DFT results

When an O atom (bonded to 1 In and 3 Zn; 3.01 Å from the defect) at an O vacancy holding one H (charge -1; as H on metal; the missing O was bonded to 1 In, 1 Ga and 1 Zn; nearest metals Zn at 1.5 Å, Ga at 1.9 Å, In at 2.2 Å, Zn at 2.7 Å and In at 3.1 Å) in underdense amorphous InGaZnO₄ of density 5.24 g/cm³ is calculated with DFT (r2SCAN) (remark: such values missed their lab check; a learned potential made the glass; metals trap two of the electrons, and in HSE06 such forms are almost never as stable as charge +1), the quadrupole coupling C_Q of ¹⁷O is 1.73 MHz and the field-gradient asymmetry η is 0.29.